First-principles data

Task: estimate the r²SCAN result for InPd2Sr2 in C2/c.
Answer: density 6.50 g/cm³, energy above competing phases -36 meV/atom, cohesive energy 3.55 eV/atom and states at Fermi level 0.31 per eV per atom

Q: What does r²SCAN give for CeCuPdSi2 in I-4m2?
A: The volume is 17.1 Å³/atom.

Task: estimate the r²SCAN result for a neutral Ca vacancy in Ca2GaPd2 in C2/c.
Answer: change of the net moment by a vacancy 0.00 μB

Q: What does r²SCAN give for Al12BC11Ta36 in P2/m (ISPIN = 1)?
A: The volume is 14.8 Å³/atom.

Q: What does r²SCAN give for Sc6TcBi2 in P-62m?
A: The bulk modulus is 73 GPa.

Q: What does r²SCAN give for the (10-17) facet of BaCu2Ga in R-3m?
A: The work function is 2.74 eV.

Task: estimate the r²SCAN result for LaSc2Si4 in Immm.
Answer: net moment 0.00 μB/atom

Q: What does HSE06 give for SrBiSbO6 in P312?
A: The calculated band gap is 3.31 eV.

Task: estimate the derived from HSE06, and from the study of doping limits (r²SCAN, against HSE06's band edges) result for GaHgSbTe in R3m.
Answer: span between the two doping limits 0.37 eV

Task: estimate the r²SCAN+U result for O9SnV3 in Cc.
Answer: bulk modulus 40 GPa

Task: estimate the r²SCAN result for Mn6Mo5Si8 in Pnma.
Answer: density 6.94 g/cm³, energy above competing phases 6 meV/atom, cohesive energy 4.87 eV/atom and states at Fermi level 0.57 per eV per atom

Task: estimate the r²SCAN result for ordered Sn0.5Ge0.5O2 in I4_1md.
Answer: energy of formation -1.79 eV/atom